DFT results

## wurtzite GaN in P63mc, substitutional Os on the Ga site, charge +3, spin 1, about C3v symmetry, nucleus: Ga with 4 N at 1.91 to 2.09 Å, 3.24 Å from the atom with the most spin, mean of 3 alike
DFT-HSE06 results
remark: the isotropic part lacks core polarization
gallium-69 hyperfine parameter along the principal axis of weakest coupling: 15.8 MHz
middle principal value of A(⁶⁹Ga) by magnitude: 15.9 MHz
largest-magnitude principal value of the ⁶⁹Ga hyperfine tensor: 27.9 MHz